Simulation summary

compound; space group; system; functional; result
BaScSi; P4/nmm, tetragonal; -; HSEsol; density of states within about 0.2 eV of the Fermi level 0.630 states/eV per atom
Mg2Sc6O; Fm-3m, cubic; -; HSE06; density of states within about 0.2 eV of the Fermi level 0.705 states/eV per atom
Ba2PdSn6; P-3m1; (10-10) surface, 5.9 Å film; HSE06; density of states within about 0.2 eV of the Fermi level 0.303 states/eV per atom
LuNiAl2; Cmcm, orthorhombic; (001)-oriented surface, thickness t = 13.5 Å; HSE06; density of states within about 0.2 eV of the Fermi level 0.389 states/eV per atom
Ag2CuZn3; Cmmm, orthorhombic; (010)-oriented surface, thickness t = 6.3 Å; HSE12; density of states within about 0.2 eV of the Fermi level 0.337 states/eV per atom
Hf2PdSi2; C2/m; (100) surface, 13.4 Å film; rev-vdW-DF2; density of states within about 0.2 eV of the Fermi level 0.480 states/eV per atom
Y2ZrRh3; P-3m1, trigonal; (10-10)-oriented surface, thickness t = 8.2 Å; HSE06; density of states within about 0.2 eV of the Fermi level 0.392 states/eV per atom
TaNbWMo; -; (110) film, about 9 Å thick; r2SCAN; density of states within about 0.2 eV of the Fermi level 0.811 states/eV per atom
Pd4Au4Bi; -; (100) slab, approximately 9 Å thick, indexed in the ordered unit cell, with Cd on the outermost Au sites; PBEsol; density of states within about 0.2 eV of the Fermi level 0.567 states/eV per atom
MgIr2Sn2; P-3m1, trigonal; (10-10)-oriented surface, thickness t = 11.6 Å; r2SCAN; density of states within about 0.2 eV of the Fermi level 0.443 states/eV per atom
MnO2; -; (001) film, about 10 Å thick, with Se for the outermost O; BEEF-vdW; "density of states within about 0.2 eV of the Fermi level 0.392 states/eV per atom; spin polarisation near the Fermi level 12.99 %; largest spin moment on one atom 2.903 μB"
HfTi4C2N3; C2/m; -; HSE06; density of states within about 0.2 eV of the Fermi level 0.260 states/eV per atom